* B2 TiRu (space group Pm-3m), (110) surface, 6.5 Å film: r2SCAN+rVV10 electron work function 4.71 eV